Simulation summary

GW (G0W0@HSE06) predicts that GeSi₂ (space group P-3m1, trigonal) (+1% (0001) biaxial strain, out-of-plane dimension fixed) has a theoretical Eg^dir of 1.943 eV.